Simulation summary

| compound | symmetry | method | result |
|---|---|---|---|
| K6AlTe4Cl | P63mc | r²SCAN+rVV10 | Cl NQCC (absolute value) 0.309 MHz; highest-frequency Cl NQR line 0.155 MHz |
| rhombohedral ZnFe₃Nb₂ | R3̄m | r²SCAN | formation energy per atom -0.05 eV per atom |
| rhombohedral RuRaF₆ | R3̄m | r²SCAN | EFG tensor eigenvalue V_zz for F 13.3 ×10²¹ V/m²; EFG asymmetry parameter η at the F site 0.08 |
| CsVS2 | C2/c | r²SCAN+rVV10 | electron effective mass m_n* (density of states) 7.7 m_0; N_C (300 K) 5.3e+20 cm⁻³; gap to the next-higher conduction band 0.79 eV; hole mass 4.8 m_0; density-of-states mass m_d* for holes 10 m_0; hole effective density of states (Nv) at room temperature 8e+20 cm⁻³ |
| trigonal CrScI₆ | P3̄1m | HSE06 | theoretical bandgap energy 1.91 eV |
| Ag5AsSe4 | P1 | r²SCAN+rVV10 | bulk modulus K 34 GPa |
| monoclinic PdK₂Br₄F₂ | C2/m | r²SCAN + spin-orbit coupling | valence-band spin splitting 0.00 meV; valence-band spin-splitting coefficient α 0.00 eV Å; spin-orbit-induced spin splitting in the conduction band 0.00 meV; spin-splitting strength α in the conduction band 0.00 eV Å |
| CaCuIrO5 | P1 | r²SCAN | atomic volume 12.0 A^3/atom |
| tetragonal Al₅ZnRu₄ | P4/mmm | r²SCAN | Ru 4d projected DOS at the Fermi level (states/eV per Ru atom) 1.08; Zn 3d projected DOS at the Fermi level (states/eV per Zn atom) 0.025; Al 3p projected DOS at the Fermi level (states/eV per Al atom) 0.20 |
| orthorhombic W₂VSi₆ | C222 | r²SCAN | bulk modulus K 221 GPa |
| TlZnAsO4 | P21 | r²SCAN shifted to the HSE06 gap | n_∞ 1.88; high-frequency dielectric constant 3.53; n(589 nm) 1.92; Δn (long-wavelength limit) 0.007; birefringence value (Δn) at λ = 589 nm 0.008; Abbe's number 28 |
| Ti3Ni5 | P4/mmm | r²SCAN | atomic volume 12.5 A^3/atom |